{"formula": "YPt5As", "sg": "P4/mmm", "xc": "DFT (r2SCAN)", "remark": "metallic, and in good metals electrons carry most of the heat", "electronic thermal conductivity by Wiedemann Franz at 300 K (PBEsol) [W/(m K)]": 36, "bulk over shear modulus": 3.33, "longitudinal sound speed [km/s]": 4.11, "transverse sound speed [km/s]": 1.90, "mean sound speed [km/s]": 2.14, "Debye temperature [K]": 248, "minimum lattice thermal conductivity [W/(m K)]": 0.67}
{"formula": "La2NiRh3", "sg": "R-3m", "xc": "DFT (r2SCAN)", "remark": "metallic, and in good metals electrons carry most of the heat", "electronic thermal conductivity by Wiedemann Franz at 300 K [W/(m K)]": 23, "bulk over shear modulus": 3.44, "longitudinal sound speed [km/s]": 4.38, "transverse sound speed [km/s]": 2.00, "mean sound speed [km/s]": 2.26, "Debye temperature [K]": 256, "minimum lattice thermal conductivity [W/(m K)]": 0.68}
{"formula": "LaZnSi", "sg": "P-6m2", "xc": "DFT (r2SCAN)", "remark": "metallic, and in good metals electrons carry most of the heat", "electronic thermal conductivity by Wiedemann Franz at 300 K [W/(m K)]": 11, "bulk over shear modulus": 1.30, "longitudinal sound speed [km/s]": 5.38, "transverse sound speed [km/s]": 3.32, "mean sound speed [km/s]": 3.66, "Debye temperature [K]": 385, "minimum lattice thermal conductivity [W/(m K)]": 0.84}
{"formula": "Ni5GaAs", "sg": "P4/mmm", "xc": "DFT (r2SCAN)", "remark": "metallic, and in good metals electrons carry most of the heat", "electronic thermal conductivity by Wiedemann Franz at 300 K [W/(m K)]": 55, "bulk over shear modulus": 2.23, "longitudinal sound speed [km/s]": 5.89, "transverse sound speed [km/s]": 3.12, "mean sound speed [km/s]": 3.49, "Debye temperature [K]": 455, "minimum lattice thermal conductivity [W/(m K)]": 1.3}